First-principles data

DFT-PBEsol predicts that VPd₆Au₂ [C2/m] has a mean distance from Au to its 12 nearest neighbours of 2.755 Å. AM05 gives lead replacing silicon (Pb_Si) in beta-ZrSi (1 of 12 replaced) (remark: doubtful: it includes the strain energy of another functional's geometry) a substitution energy of 2.82 eV. MS0 gives a neutral carbon antisite on the boron site (C_B) (next to 2 B and 1 C) in LuB₂C [Pbam] (supercell size: 32 atoms, reference: pure elements) (remark: doubtful: it includes the strain energy of another functional's geometry) a defect formation energy of 1.50 eV. DFT-HSE06 predicts that Pd substituting for Si (site 2 of 2) in SiO2 [P21] (1 in 16) has a theoretical widest gap near the Fermi level of 2.335 eV, a theoretical gap between filled and empty levels of 1.948 eV, a net spin moment of the cell of 2 μB and a largest spin moment on one atom of 0.826 μB. In the lab, undoped SiO2 (phase not stated) shows a band gap of 8.8 eV. DFT-HSE06 gives Au8Ag3Ga2 [Cmmm] (remark: doubtful: it includes the strain energy of another functional's geometry) an energy of formation of -0.04 eV per atom. DFT-r2SCAN gives Ga substituting for Al in Pt2PdAl [Fmmm] (1 in 8) a lattice constant a of 7.658 Å, a lattice constant b of 7.701 Å, a lattice constant c of 7.969 Å, a mean distance from the doped site to its 12 nearest neighbours of 2.768 Å and a change in volume per atom of 0.166 %. DFT-HSE06 gives Sn2GeSiO8 [Imm2] a theoretical smallest direct gap of 3.792 eV and a hole mass (harmonic mean over directions) of 1.377 m_e. DFT-PBEsol gives W substituting for Mo (11-fold site) in Mo3Al8 [C2/m] (1 in 9) (remark: doubtful: the average over energy may be far from the value at the Fermi level itself, and can even change the other way) a density of states within about 0.4 eV of the Fermi level of 0.204 states/eV per atom. HSE12s gives CoFe(110) [Pm3̄m] (4.0 Å slab) a theoretical band gap of 0.00 eV. Experiment gives bulk CoFe (phase not stated) a band gap of 0 eV (metallic, no gap). DFT-r2SCAN gives P substituting for Se (site 1 of 2) in Y8C3NSe4 [R-3m] (1 in 8) a lattice constant a of 7.505 Å, a lattice constant c of 19.48 Å, a mean distance from the doped site to its 6 nearest neighbours of 2.813 Å and a change in volume per atom of -0.122 %. MS-PBEl predicts that BeZn4Se3Te2 [Imm2] has a mean electron mass of 0.13 electron masses. DFT (LDA) gives a (110) film of RhPt4 (about 9 Å thick ({210} on the underlying cubic axes), with Pd for the outermost Pt) a density of states within about 0.2 eV of the Fermi level of 1.781 states/eV per atom. DFT-r2SCAN gives FeCoPdNi(110) [P4mm] (3.6 Å slab) (remark: doubtful: it includes the strain energy of another functional's geometry) a surface energy of 2.02 J/m². DFT-HSE06 gives the (11-20) surface of KBaSb [P63/mmc] (8.9 Å film) an electron affinity of 2.39 eV. PBEsol+DMFT predicts that ruthenium replacing iron (Ru_Fe) (next to 8 Fe) in D03-ordered Fe₃Al (1 of 24 replaced) has a largest lasting moment of a d shell in the paramagnet of 2.292 μB and a largest instantaneous moment of a d shell of 2.595 μB. DFT-r2SCAN predicts that IrAu₅ [P1̄] has a net moment of 0.10 μB per atom.